Ba2PdCu3Sb4 (C222), germanium replacing antimony (GeSb) (site 2 of 3), 1 in 12
functional: DFT (r2SCAN)
density of states N(E) averaged over approximately E_F ± 0.4 eV: 0.379 states/eV per atom

In6NP3As2 (Cm), gallium replacing indium (GaIn) (site 4 of 6), 16.7% Ga
functional: DFT (PBEsol)
calculated energy separation between the highest filled and lowest empty states: 0.023 eV

CoNi3Au2Cu2N2 (Fmmm)
functional: SevenNet-0 (machine-learned potential)
ΔH_f: 0.08 eV/atom

Sn4Si9C (Cm)
functional: DFT (r2SCAN)
shear modulus (VRH average): 46.06 GPa
Young's modulus E in the Hill approximation: 115.2 GPa
Poisson's ratio (Hill): 0.250
longitudinal wave velocity of the polycrystalline aggregate: 5.852 km/s
transverse acoustic velocity v_T in polycrystalline form: 3.378 km/s
elastic Debye temperature θ_D: 400.1 K